Simulation summary

HISS run on O-deficient site (V_O) with 2 Cl added, close to the a-HfO2/a-In2O3 interface, 0.6 Å into the amorphous In2O3 from interface 1 (remark: one site in one model; shallow levels aren't counted; includes a wider rearrangement of the stack) finished: equilibrium trap charge state with EF at Ev of a-In2O3 = 2 e, equilibrium charge state at EF = EC in a-In2O3 = 0.00 e